Computed values

| crystal | space group | method | result |
|---|---|---|---|
| fluorite-type PtAl2 | Fm-3m | r2SCAN | phonon-limited resistivity at 300 K along the best direction in r2SCAN 6.92 μΩ cm; ratio of the highest to the lowest resistivity by direction in r2SCAN 1; phonon-limited resistivity at 77 K by Ziman's formula 1.00 μΩ cm; rise of the phonon-limited resistivity with temperature at 300 K in r2SCAN 0.38 % per K; Drude lifetime of the electrons at 300 K in r2SCAN 10.6 fs; plasma energy in r2SCAN 8.17 eV |
| cubic Y₄As₃Se | Pm3̄m | r2SCAN | phonon-limited resistivity at 300 K along the best direction in r2SCAN 20.17 μΩ cm; ratio of the highest to the lowest resistivity by direction in r2SCAN 1; phonon-limited resistivity at 77 K by Ziman's formula in r2SCAN 2.78 μΩ cm; rise of the phonon-limited resistivity with temperature at 300 K in r2SCAN 0.37 % per K; Drude lifetime of the electrons at 300 K in r2SCAN 17.6 fs; plasma energy in r2SCAN 3.71 eV |
| Heusler ScPd₂In | - | r2SCAN | phonon-limited resistivity at 300 K along the best direction in r2SCAN 16.92 μΩ cm; ratio of the highest to the lowest resistivity by direction in r2SCAN 1; phonon-limited resistivity at 77 K by Ziman's formula in r2SCAN 3.62 μΩ cm; rise of the phonon-limited resistivity with temperature at 300 K in r2SCAN 0.34 % per K; Drude lifetime of the electrons at 300 K 8.3 fs; plasma energy in r2SCAN 5.90 eV |
| antiperovskite La3InN | Pm-3m | r2SCAN | phonon-limited resistivity at 300 K along the best direction in r2SCAN 40.19 μΩ cm; ratio of the highest to the lowest resistivity by direction in r2SCAN 1; phonon-limited resistivity at 77 K by Ziman's formula in r2SCAN 6.86 μΩ cm; rise of the phonon-limited resistivity with temperature at 300 K in r2SCAN 0.37 % per K; Drude lifetime of the electrons at 300 K in r2SCAN 12.8 fs; plasma energy in r2SCAN 3.08 eV |